Simulation summary

With RPBE//rev-vdW-DF2, we obtain for PtCl2(CO)2 on the Si-terminated PtSi(011) surface (axes b < a < c) with a precoverage of 5.7 Cl per nm² (supercell area of 1.58 nm²) (remark: a rough estimate, and no saddle; the path's top lies elsewhere) an energy to press the molecule through the layer, relative to the gas of 2.60 eV.
Calculations on N on O's site near the interface of SiO2 on the polar faces of Al0.25Ga0.75N (5.5 Å into the amorphous SiO2 from interface 2, the N face, (000-1), of Al0.25Ga0.75N against SiO2, at a site bonded to 2 Si, Fermi level at the VBM of Al0.25Ga0.75N, against N2 molecules and O2 molecules) with HSE06 (remark: one site in one model; its depth differs with its charge; not checked against measurements) yield a formation energy (charge -1) of 8.17 eV.
Calculations on the gas-phase protolysis WO(OH)F3 + H2O → WO(OH)2F2 + HF with ωB97M-V//ωB97X-D3(BJ) (remark: this method missed its lab check on transition metals' reaction enthalpies) yield a reaction enthalpy at 298 K of 26.8 kJ/mol, a Gibbs energy of reaction at 100 °C and 1 bar of 31.2 kJ/mol, a Gibbs energy of reaction at 200 °C and 1 bar of 32.2 kJ/mol, a Gibbs energy of reaction at 300 °C and 1 bar of 33.1 kJ/mol and a Gibbs energy of reaction at 400 °C and 1 bar of 33.8 kJ/mol.
Calculations on InAs (F-43m, No. 216) (sheared along [11-2] on (111) with all other stress components relaxed to a constant 2 GPa hydrostatic tension, stress and strain in excess of their hydrostatic values) with r2SCAN yield a strain normal to the plane (at 21% shear strain) of -0.2 %, a strain normal to the plane (at 24.5% shear strain) of -0.3 %, a strain normal to the plane (at 28% shear strain) of -0.6 %, a strain normal to the plane (at 31.5% shear strain) of -0.9 %, a strain normal to the plane (at 35% shear strain) of -1.2 % and a strain normal to the plane (at 38.5% shear strain) of -1.6 %.
Calculations on a C atom (in C2H3O2; bonded to 3 H and C) of reacted acetic acid (split into C2H3O2 (on Zn) and H (on O)) on hydroxylated hexagonal (wurtzite) ZnO(10-10) with terminal OH at 3.0, bridging OH at 3.0 and H2O at 3.0 per nm² (0.75 nm⁻² coverage) with HSE06 ΔSCF on r2SCAN+rVV10 geometries (remark: other products may be lower) yield a core-level C 1s binding energy (from the vacuum level of the adsorbate-free surface, calibrated to one measured line) of 290.26 eV.
Calculations on a single Sn adatom on 1L-MoSe2 with r2SCAN+rVV10 yield a distance to the nearest Se atom (at the easiest hop's saddle) of 2.80 Å, a height above the clean surface's outermost atom (at the easiest hop's saddle) of 2.30 Å, a Bader charge (at the easiest hop's saddle) of 0.47 e and a magnitude of its Hirshfeld spin moment (at the easiest hop's saddle) of 0.98 μB.
Calculations on polar orthorhombic ZrO2 (space group Pca2_1) with 6.25% of the cations replaced by Ba and 6.25% by W (stress-free, one Zr28Ba2W2O64 SQS, homogeneous ferroelectric reversal along the tetragonal-mediated path) with LDA (remark: not checked against measurements; the tetragonal structure is distorted) yield an energy of the reversed state relative to the start, with the dopants left in place of -14.6 meV per formula unit and a spontaneous polarization (half the charge switched along c) of 50.8 μC/cm².
Calculations on substitutional Pt on the Ga site (Pt_Ga) in GaN (charge +2, spin 1/2, about Cs symmetry, nucleus: Ga with 4 N at 1.92 to 2.01 Å, 3.28 Å from the atom with the most spin, mean of 2 alike) with DD-PBE0 on HSE06 geometries yield a quadrupole coupling eQVzz/h of ⁶⁹Ga of 24.5 MHz and a net spin on the atom (in its Voronoi cell) of 0.006 electrons.
Calculations on the aqueous conversion of [Hf(C6H5O3)(OH)3(H2O)] (distorted octahedral, singlet, ligand bound by 1 carbonyl O and 1 phenolic O) to [Hf(C6H5O3)(OH)3(H2O)2] (pentagonal bipyramidal, singlet, ligand bound by 1 carbonyl O and 1 phenolic O) (balanced by liquid water; ligand, in any protonation state: maltolate) with LC-ωPBE-D3(BJ)/SMD//B3LYP-D4 with no outer waters (remark: not checked against measurements) yield a standard Gibbs energy change at 25 °C of 31.3 kJ/mol.
Calculations on an O atom (of a hydroxyl; neighbours In at 2.17 Å (which has 5 O), In at 2.33 Å (6 O), In at 2.34 Å (5 O); H at 0.970 Å; 0.97 Å from the defect) at interstitial H (charge +1; as a hydroxyl; nearest metals In at 2.5 Å, In at 2.5 Å, In at 2.6 Å, In at 2.7 Å and In at 3.5 Å) in amorphous In-Zn oxide (In:Zn = 1:2) with r2SCAN (remark: not checked against measurements; a learned potential made the glass; includes a lasting rearrangement of the glass; without the cell's charged background, about 0.2 eV higher per unit of positive charge; with the core hole its sign may differ) yield an initial-state O 1s binding-energy shift (relative to its element's mean in the defect-free film) of 1.14 eV and an initial-state O 1s binding-energy shift (relative to the same atom without the defect) of 1.62 eV.
With harmonic transition-state theory on RPBE//rev-vdW-DF2, we obtain for the elementary step *Al(CH3)3F + *WF5 → *Al(CH3)2F + *W(CH3)F5 on the W(110) surface (remark: a bond is so stretched that an adsorbate may be little more than its pieces; a lower path, on which other bonds change too, may exist; the path's real top is probably higher; only an estimate, as no saddle converged; further bonds break past the saddle) a log10 of the backward rate constant in s⁻¹ (300 °C, per site at unit coverages) of 7.6.
With r2SCAN, we obtain for an O atom (bonded to 1 In and 2 Ga; 3.98 Å from the defect) at an O vacancy holding two H (charge 0; as two H on metals; the missing O was bonded to 2 In and 1 Ga; nearest metals Ga at 1.9 Å, Ga at 2.7 Å, In at 2.9 Å, Ga at 3.2 Å and In at 3.3 Å) in amorphous InGaO_x (In/Ga = 1/2) (remark: not checked against measurements; a learned potential made the glass; with the core hole its sign may differ) an initial-state O 1s binding-energy shift (relative to its element's mean in the defect-free film) of 0.10 eV and an initial-state O 1s binding-energy shift (relative to the same atom without the defect) of -0.03 eV.
Calculations on an ordered monolayer of the carboxylic acid C7HF5O2 (R-COOH → RCOO* + ½ H2, R = pentafluorophenyl) on bare Ta(110) surface with rev-vdW-DF2 (remark: this kind of calculation missed its lab check; at one density or more, a carboxylate has bent over, and binds through its carbon too) yield a packing density with the lowest energy per molecule (out of 3.26, 3.72 and 4.35) of 3.26 molecules/nm².
Calculations on a Br atom (bonded to Ta; Br-Ta 2.48 Å; one of 4 alike) of intact adsorbed TaBr5 on silanol-terminated SiO2 (α-cristobalite, (101) face) with 4.9 single ≡Si–OH sites per nm² (0.61 nm⁻² coverage) with PBEsol ΔSCF on r2SCAN+rVV10 geometries (remark: its lab check passed, but had no case like this) yield a core-level Br 3d5/2 binding energy (from the vacuum level of the adsorbate-free surface, calibrated to one measured line) of 74.63 eV.
With r2SCAN, we obtain for an In atom (bonded to 5 O; 2.06 Å from the defect) at an O vacancy (charge +2; the missing O was bonded to 1 In and 2 Ga; nearest metals Ga at 2.0 Å, In at 2.1 Å, In at 2.8 Å, Ga at 3.0 Å and Ga at 3.1 Å) in amorphous InGaZnO4 (cooled at 270 K/ps) (remark: not checked against measurements; a learned potential made the glass; without the cell's charged background, about 0.2 eV higher per unit of positive charge; with the core hole its sign may differ) an initial-state In 1s binding-energy shift (relative to its element's mean in the defect-free film) of 0.65 eV and an initial-state In 1s binding-energy shift (relative to the same atom without the defect) of 0.32 eV.
Calculations on a Ga atom (bonded to 5 O at 1.90 to 2.05 Å) in amorphous Ga-Zn oxide (Ga:Zn = 1:1) (defect-free, quenched sample 4) with HSE06 on r2SCAN geometries (remark: such values missed their lab check; a learned potential made the glass) yield a quadrupole coupling C_Q of ⁷¹Ga of 10.1 MHz.
With r2SCAN+rVV10, we obtain for an I atom (bonded to 3 Cu of the surface; one of 3 alike) of reacted SbI3 (split into Sb (on Cu) and 3 × I (on Cu)) on clean Cu(111) surface (1.14 nm⁻² coverage) (remark: other products may be lower) a shortest bond length I-Cu (to the surface) of 2.66 Å, a longest bond length I-Cu (to the surface) of 2.67 Å and a height above the adsorbate-free surface's top heavy atom of 2.3 Å.
Calculations on an O atom (bonded to 3 Ga; 1.65 Å from the defect) at an O vacancy (charge +2; the missing O was bonded to 2 Ga and 1 Zn; nearest metals Ga at 1.6 Å, Ga at 2.4 Å, Zn at 2.7 Å, Ga at 3.0 Å and Ga at 3.5 Å) in amorphous oxide with a metal composition of In:Ga:Zn = 1:4:1 with r2SCAN (remark: not checked against measurements; a learned potential made the glass; includes a lasting rearrangement of the glass; without the cell's charged background, about 0.2 eV higher per unit of positive charge; with the core hole its sign may differ) yield an initial-state O 1s binding-energy shift (relative to its element's mean in the defect-free film) of 0.35 eV and an initial-state O 1s binding-energy shift (relative to the same atom without the defect) of 0.53 eV.
Calculations on silicon on the carbon site near the interface of nitrided SiO2 on 4H-SiC(11-20) (4-fold Si-coordinated site in 4H-SiC, 5.3 Å away from interface 2) with TASK (remark: one site in one model; the same calculation in HSE06 missed its lab check) yield an effective correlation energy U (charge +1) of 0.48 eV.
With harmonic transition-state theory on RPBE//rev-vdW-DF2, we obtain for the reaction MoF5* → MoF4* + F* on Si-terminated Mo3Si(110) precovered with 14.8 H per nm² (1.35 nm² cell) (remark: the layer rearranges into a higher form than its reference, and a lower one may exist; may be too fast, as any rise to the separated fragments isn't counted; further bonds break past the saddle) a log10 of the reaction probability per collision from the gas (300 °C, if the layer doesn't block it) of -0.1.
With RPBE on rescaled r2SCAN geometries, we obtain for S bound to the Al vacancy in PtAl2 (Fm-3m, No. 225) (S coordinated by 4 Pt and 6 Al, vacancy formation energy included, S referenced to S2 gas and removed Al to elemental Al) (remark: not checked against measurements) a solution energy (without zero-point energy) of 1.07 eV and a solution energy (with zero-point energy from r2SCAN) of 1.08 eV.
Calculations on an O atom (bonded to 3 In; 3.86 Å from the defect) at interstitial H (charge +1; as a hydroxyl; nearest metals Zn at 2.4 Å, Zn at 2.5 Å, Zn at 2.7 Å, In at 2.8 Å and Zn at 3.0 Å) in amorphous InZnO_x (In/Zn = 1/3) with HSE06 on r2SCAN geometries (remark: such values missed their lab check; a learned potential made the glass) yield a quadrupole coupling C_Q of ¹⁷O of 4.76 MHz.
With HSE06 on r2SCAN geometries, we obtain for an O atom (of a hydroxyl; neighbours In at 2.21 Å (which has 6 O), In at 2.27 Å (5 O), In at 2.33 Å (5 O); H at 0.973 Å; 0.97 Å from the defect) at interstitial H (charge -1; as a hydroxyl; nearest metals In at 2.6 Å, In at 2.6 Å, In at 2.8 Å, In at 2.9 Å and In at 3.3 Å) in amorphous InGaO_x (In/Ga = 2/1) (remark: such values missed their lab check; a learned potential made the glass; metals trap two of the electrons, and in HSE06 such forms are almost never as stable as charge +1) a quadrupole coupling C_Q of ¹⁷O of -6.10 MHz and a field-gradient asymmetry η of 0.54.
Calculations on B_Ta substitutional defect in amorphous Ta40W35Si25 (arithmetic mean over sites) with r2SCAN (remark: a learned potential made the glass) yield a Bader charge of B of -1.14 e, a Bader volume of B of 12.1 Å³, a magnetic moment of B of 0 μB and a distance from B to its nearest atom of 2.14 Å.
With PBE0-D3(BJ)//ωB97X-D3(BJ), we obtain for the gas-phase ion-pair formation e⁻ + SbCl2(OSiMe3) → SbCl2⁻ + OSiMe3⁺ (rearranged) + e⁻ (remark: not checked against measurements; a ground state's spin is unsure) a thermochemical threshold energy at 0 K of 7.97 eV.
Calculations on an F atom (in F4S; bonded to S, and to La of the surface; F-S 1.58 Å, F-surface La 3.00 Å) of reacted SF6 (split into F4S (on La) and 2 × F (on La)) on adsorbate-free hexagonal La2O3(0001) (0.83 nm⁻² coverage) with r2SCAN+rVV10 (remark: other products may be lower) yield a height above the adsorbate-free surface's top heavy atom of 2.5 Å.
With r2SCAN+rVV10//rev-vdW-DF2, we obtain for the reaction Al(N(CH3)2)2Br* → Al(N(CH3)2)Br* + N(CH3)2* on Al-terminated D023-ZrAl3(110) (remark: this method puts whole depositions too far uphill) a reaction energy (each species adsorbed separately) of -0.33 eV.
With r2SCAN+rVV10, we obtain for the etch step (*Si)3SiBr + HCl(g) → (*Si)2SiBrCl + *SiH (HCl breaking the Si-Si back bond) on Si(111) with a single hydrogen atom chemisorbed on each first-layer silicon atom (cell area 1.15 nm²) (remark: its k-points omit Γ, so the gap may be too wide) a calculated gap of the thin slab with its surface states (before the step) of 1.43 eV.
With harmonic transition-state theory on r2SCAN+rVV10//rev-vdW-DF2, we obtain for the reaction Sc(MeCp)3* → Sc(cyclo[C(CH2)CHCHCHCH])(MeCp)2* + H* on Sc/Si-terminated ScSi(010) (axes c < a < b) (remark: the same calculation in rev-vdW-DF2 missed its lab check on barriers; an adsorbate's ring lies on the surface, and has nearly left its metal) a log10 of the backward rate constant in s⁻¹ (300 °C, per site at unit coverages) of -4.8.
With r2SCAN on r2SCAN+rVV10 geometries, we obtain for an N atom (bonded to H and 2 C; donating an H bond to O) of intact adsorbed pyrrole on hydroxylated monoclinic ZrO2(-111), with 4.5 bridging OH per nm² (coverage 0.75 per nm²) a Bader charge of N (ground state) of -1.39 e, a Bader charge of N (with the core hole, counting its charge) of -1.28 e and an adsorbate's gain of Bader electrons with the core hole (which overstates the charge transfer) of 0.13.
Calculations on Br migration by the interstitial mechanism in TiAlN2 (I41/amd) (at rest Br takes a site of N and pushes that atom out, at the highest saddle for diffusion within the (001) plane, Br next to 2 Al and 4 N and 3 Ti, host N displaced off the lattice sites) with r2SCAN yield a vibrational energy ħω of Br in the fixed host (lowest of three modes) of 27 meV, a vibrational energy ħω of Br in the fixed host (middle of three modes) of 38 meV and a vibrational energy ħω of Br in the fixed host (highest of three modes) of 40 meV.
With r2SCAN on HSE06 geometries, we obtain for the P-Y pair (P_Si–Y_Hf) in HfSiO4 (I4_1/amd, No. 141) (charge -1, spin 1/2, about C1 symmetry, nucleus: O with 1 P at 1.58 Å, 1 Hf at 2.24 Å and 1 Y at 2.32 Å, 1.58 Å from the atom with the most spin) (remark: this charge is never the stable one) a quadrupole coupling eQVzz/h of ¹⁷O of -5.48 MHz and a net spin on the atom (in its Voronoi cell) of 0.015 electrons.